{"formula": "Si", "sg": "Fd-3m", "case": "interstitial B at the Frank partial of interstitial type, Burgers vector 1/3⟨111⟩, line along ⟨110⟩, fault plane (111), core structure: 5/7 ring, with every atom fourfold, one defect per 15.4 Å of line", "xc": "r²SCAN", "shortest bond length of B at the dislocation core in the -1 charge state [Å]": 1.98, "Loewdin partial charge of the boron atom at the dislocation core, for overall defect charge -1 [e]": -0.85, "core-centre distance of the minimum-energy site, charge -1 [Å]": 1.1, "excess Voronoi volume of its most stable site in the clean dislocation core, for charge state -1 [%]": 0.8}